Calculated properties

rev-vdW-DF2//r²SCAN+rVV10 predicts that the reaction C6H5O* + H* → phenol at a full inhibitor layer of phenol (bound by phenol + OH* → C6H5O* + H2O; 3.6 per nm²) on amorphous Al2O3 with 7.2 OH per nm² (1.11 nm² cell) (remark: r2SCAN+rVV10 missed its lab check on layers' densities and losses; one patch of a glass that a learned potential made; the slab has a lower form) has a kinetic barrier of 0.51 eV, a reaction energy ΔE, products in the adsorbed state of 0.25 eV, a reaction energy to the separated products of 1.00 eV and a gaseous product desorption energy of 0.75 eV.
transition-state theory on r²SCAN+rVV10 predicts that the reaction [C5H5N]H* + Hf(NMe2)4 → [C5H5N]Hf(NMe2)3* + HNMe2 (Hf(NMe2)4 = tetrakis(dimethylamido)hafnium) at a full inhibitor layer of pyridine (bound by pyridine + H* → C5H6N*; 1.4 per nm²) on a-TiO₂ with an OH site density of 4.1 sites/nm² (1.46 nm² surface unit cell, gas-phase pressure of 10 Pa) (remark: not checked against measurements; a lower path may exist; from a constrained structure, not a true saddle; one patch of a glass that a learned potential made; the reference layer relaxed to a lower form; the top may be a constrained point on the way into the layer; with estimated vibrations) has a log10 of the net turnover frequency in s⁻¹ at 150 °C, neglecting competing reactions of 0.3, a log10 of the net turnover frequency in s⁻¹ at 250 °C, neglecting competing reactions of 1.7 and a log10 of the net turnover frequency in s⁻¹ at 350 °C, neglecting competing reactions of 0.9.
LAK on r²SCAN geometries gives bulk InAs (F-43m) in which 1.56% of the indium sites are occupied by beryllium (impurity density 2.8×10²⁰ cm⁻³) (periodically arranged neutral impurities, cell dimensions from r2SCAN+rVV10 for the undoped crystal, no spin-orbit interaction) (remark: not checked against measurements) a hole Fermi energy (Ev − EF) with the acceptors replaced by host atoms and their holes compensated by jellium of 0.111 eV.
HSE06-D3(BJ)//r²SCAN+rVV10 with a CCSD(T) cluster correction predicts that the reaction SiHCl(g) → SiHCl* (addition to dangling bonds; the Si atom bridges the two sites) at two bonded surface atoms (bare Si and bare Si) on otherwise H-saturated Si(110) (in-plane supercell area 1.25 nm²) (remark: not checked against measurements) has a reaction energy from separated reactants to product of -2.80 eV.
r²SCAN+rVV10 predicts that a wurtzite-structured Al₀.₆₇Sc₀.₃₃N(0001) thin film with titanium-terminated TiB₂(0001) top and bottom electrodes shorted together (monodomain layer 8 cation planes thick, lower-fraction cation ordered into zigzag chains, abrupt junctions, TiB₂ (AlB₂ prototype) strained to be commensurate with the layer) (remark: not checked against measurements; the electrode is strained by up to 6.8%) has a fraction of the bulk out-of-plane polarization retained at the center of the film of 107 %.
HISS gives Te on the O site in monoclinic hafnium oxide (P2₁/c, monoclinic) (O site, CN = 4 (Hf), d_avg = 2.20 Å, M = 1 μB (q = +5), 0 μB (q = +4), metastable at q = +4) (remark: it has rearranged away from the named sites; one charge is never the lowest (negative U); an unsure charge correction; the host also self-traps holes; such values missed their lab check) a FWHM at 0 K of the luminescence from hole capture by a centre of charge +4 of 0.45 eV.
transition-state theory on optB88-vdW//r²SCAN+rVV10 gives the reaction Ru(tmm)(CO)3 → Ru(tmm)(CO)2* + CO* (Ru(tmm)(CO)3 = tricarbonyl(trimethylenemethane)ruthenium) at a full inhibitor layer of thiophene (bound by thiophene → C4H3S* + ½ H2; 3.9 per nm²) on bare TiN(100) (1.78 nm² cell, gas at 10 Pa) (remark: not checked against measurements; from a constrained structure, not a true saddle; its electronic state is in doubt; the top may be a constrained point on the way into the layer; with estimated vibrations) a log10 of the rate constant from the adsorbed state in s⁻¹ at 250 °C of -4.7.
r²SCAN-D4//ωB97X-D3(BJ) gives the gas-phase dissociative electron attachment e⁻ + SiCl2(OtBu) → SiCl2 + OtBu⁻ (remark: not checked against measurements) an Eth (thermochemical, 0 K) of 1.51 eV.
PBEsol at r²SCAN's lattice gives interstitial C in beta-silicon nitride (Cs-symmetric defect, net charge +4) a mean separation of the defect's carbon atom from 3 neighbouring nitrogen atoms of 1.365 Å.
r²SCAN on r²SCAN+rVV10 geometries gives a surface Ru atom (bonded to H, O and 9 Ru; 1.1 Å below the adsorbate-free surface's top heavy atom) beside the adsorbed product of the step Ru(EtCp)2 → C14H17Ru* + H* (Ru(EtCp)2 dissociates at a C-H bond of an ethyl's CH3) on Ru(0001) surface with a 1/4 ML p(2×2) oxygen adlayer in hcp hollow sites (coverage = 0.99/nm2) (remark: the product may have lower forms) a Q_Bader of Ru (ground state) of 0.29 e and a Bader charge on Ru in the core-hole state, including the charge of the hole of -0.03 e.
PBEsol on rescaled r²SCAN geometries predicts that a freestanding 1.88 nm thick membrane with (110) surface orientation, made of cubic scandium trialuminide (Pm3̄m, cubic) (13-layer slab, Al-terminated on both sides) (remark: this method missed its lab check on elements' work functions) has a work function of 4.09 eV.
LDA gives wurtzite GaN with 12.5% Ca and 12.5% Si on the cation sublattice (fully relaxed Ga₃₆Ca₆Si₆N₄₈ supercell, one special quasi-random structure) (remark: the same calculation in r2SCAN+rVV10 missed its lab check) a high-frequency relative permittivity ε∞ perpendicular to c of 5.70 and an out-of-plane optical dielectric constant (parallel to c) of 5.79.
HSE06 on r²SCAN geometries predicts that an O atom (of a hydroxyl; neighbours Zn at 2.03 Å (which has 4 O), Zn at 2.11 Å (4 O), Zn at 2.12 Å (4 O); H at 0.971 Å; 0.97 Å from the defect) at interstitial H (charge +1; as a hydroxyl; nearest metals Zn at 2.5 Å, Zn at 2.6 Å, Zn at 2.6 Å, In at 2.7 Å and In at 3.2 Å) in low-density a-InGaZnO₄ (ρ = 5.24 g/cm³) (remark: such values missed their lab check; a learned potential made the glass; includes a lasting rearrangement of the glass) has a NQCC C_Q for ¹⁷O of -6.05 MHz and an asymmetry ηQ of the quadrupole coupling tensor of 0.60.
r²SCAN with half a core hole gives an O atom (neighbours Ga at 1.93 Å (which has 5 O), In at 2.09 Å (5 O), In at 2.13 Å (4 O), In at 2.50 Å (7 O)) in amorphous oxide with a metal composition of In:Ga:Zn = 10:1:1 (pristine structure from quench run 3, 1 eV line broadening, absolute energy scale set by the measured peak of ZnO) (remark: such values missed their lab check; a learned potential made the glass) an O K-edge onset energy (σ = 0.25 Mb) of 531.75 eV, an O K-edge XAS intensity-weighted average energy (IWAE, 528–548 eV) of 538.74 eV, a X-ray absorption peak energy Ep (O K edge, 1st of 2 peaks) of 536.0 eV and an E_peak (O K-edge XAS, 2nd of 2 peaks) of 539.3 eV.
HSE06 on r²SCAN geometries predicts that an In atom (neighbours O at 2.06, 2.13, 2.16, 2.19 and 2.22 Å; nearest metal In at 3.22 Å; 2.58 Å from the defect) at an O vacancy holding one H (charge 0; as H on metal; the missing O was bonded to 4 In; nearest metals In at 2.1 Å, In at 2.1 Å, In at 2.6 Å, In at 2.6 Å and In at 2.9 Å) in amorphous In-Ga-Zn oxide (In:Ga:Zn = 3:1:1) (remark: a learned potential made the glass; it may ionize in a larger cell; this form is never the stable one in HSE06) has a l = 0 component of the spin population in the atom's PAW augmentation sphere of 0.011 electrons, a spin-up minus spin-down p occupancy of the atom's PAW sphere of 0.010 electrons and an atomic d spin population ρd within the PAW radius of 0.006 electrons.
ωB97X-D3(BJ) predicts that gaseous GeCl⁺ (singlet, cation of: chlorogermylidyne radical) has a ZPE of 0.033 eV and a harmonic frequency of 526 1/cm.
r²SCAN predicts that boron-doped wurtzite Al₀.₇₅Sc₀.₂₅N (8.33% of cation sites) ((0001) thin film, in-plane biaxial strain +1%, one Al₃₂Sc₁₂B₄N₄₈ quasirandom supercell, homogeneous ferroelectric switching along the path through the planar h-BN-like configuration) (remark: the same calculation in r2SCAN+rVV10 missed its lab check; real films switch at far lower fields) has an intrinsic coercive field from the maximum slope of the switching path, forward of 17.9 MV/cm and an intrinsic Ec from the steepest slope of the path (backward) of 20.6 MV/cm.
scalar-relativistic r²SCAN predicts that an isolated neutral Al–Ar atom pair (zero of energy at infinitely separated atoms, lowest electronic state obtained) (remark: not checked against measurements) has a pair interaction energy at an interatomic distance of 0.4 Å of 1133.3 eV, a pair interaction energy at an interatomic distance of 0.45 Å of 826.5 eV, a pair interaction energy at an interatomic distance of 0.5 Å of 611.1 eV, a pair interaction energy at an interatomic distance of 0.6 Å of 356.1 eV, a pair interaction energy at an interatomic distance of 0.7 Å of 224.7 eV and a pair interaction energy at an interatomic distance of 0.8 Å of 151.5 eV.
harmonic transition-state theory on RPBE//rev-vdW-DF2 gives CHCHCHCHCCHC(a) → CCHCHCHCCHC(a) + H(a) on the Ir(111) facet a base-10 logarithm of the forward reaction rate constant in s⁻¹ at 200 °C of 7.9, a base-10 logarithm of the forward reaction rate constant in s⁻¹ at 300 °C of 8.9, a base-10 logarithm of the forward reaction rate constant in s⁻¹ at 400 °C of 9.5 and a log10 of the reverse rate constant in s⁻¹ at 300 °C, per site at unit coverages of 7.0.
scalar-relativistic r²SCAN gives an isolated neutral C–Hf atom pair (zero of energy at infinitely separated atoms, lowest electronic state obtained) (remark: not checked against measurements; lacks spin-orbit coupling, which matters here) a pair interaction energy at an interatomic distance of 1.4 Å of 0.158 eV, a pair interaction energy at an interatomic distance of 1.5 Å of -2.405 eV and a pair interaction energy at an interatomic distance of 1.6 Å of -3.874 eV.
HSE06 predicts that Ni on the C site in 3C-silicon carbide (Δμi = 0 for all elements, relative to the elemental phases) (remark: a hybrid suits this metal reservoir poorly; not checked against measurements) has a formation energy with the Fermi level at midgap of 3.60 eV, a stable charge state q at midgap EF of 2 e, a formation energy at the VBM for charge state +2 of 1.38 eV, a formation energy at the VBM for charge state +1 of 3.10 eV and a formation energy at the VBM for charge state 0 of 5.10 eV.
transition-state theory on optB88-vdW//r²SCAN+rVV10 predicts that the reaction MoCl4* + H2 → MoHCl3* + HCl on Cu2O(100) with 5.6 bridging OH per nm² (a model of copper's native oxide), carrying the product of O-H* + MoCl5 → O-MoCl4* + HCl (1.43 nm² surface unit cell, gas-phase pressure of 10 Pa) (remark: not checked against measurements; a lower path may exist) has an Arrhenius Ea of the reaction from the adsorbed state at 250 °C of 1.12 eV, a log10 of the rate constant from the adsorbed state in s⁻¹ at 250 °C of 0.7, a base-10 logarithm of the reverse rate coefficient in s⁻¹ at 250 °C of 11.5 and a log10 γ (γ = reaction probability per collision) at 250 °C of -13.9.
B2GP-PLYP-D3(BJ)//ωB97X-D3(BJ) gives Cl-atom loss on electron ionization of gaseous GaCl₃(NH₃) (products: GaCl₂(NH₃)⁺ + Cl + 2 e⁻) (remark: not checked against measurements) an Eth (thermochemical, 0 K) of 11.10 eV.
LAK on r²SCAN geometries gives an O atom (bonded to 1 In, 1 Ga and 2 Zn; 3.61 Å from the defect) at an O vacancy holding two H (charge 0; as two H on metals; the missing O was bonded to 1 Ga and 3 Zn; nearest metals Ga at 1.8 Å, Zn at 2.0 Å, Zn at 2.2 Å, Zn at 2.2 Å and Ga at 3.0 Å) in amorphous oxide with a metal composition of In:Ga:Zn = 1:3:2 (remark: such values missed their lab check; a learned potential made the glass) a NQCC C_Q for ¹⁷O of -1.71 MHz.